rev-vdW-DF2 predicts that TiSe (P63/mmc) (+1.2% biaxial strain in the (0001) plane) has a DOS within ~0.2 eV of E_F of 0.696 states/eV per atom, an E_strain of 2.485 meV per atom and an average of the two in-plane principal stresses (tension taken as positive) of 1.967 GPa. DFT-PBEsol predicts that monoclinic Y2Sc3N5 (C2/m) (under uniaxial strain of -1.5% in the [100] direction) has a calculated energy gap of 0.0 eV.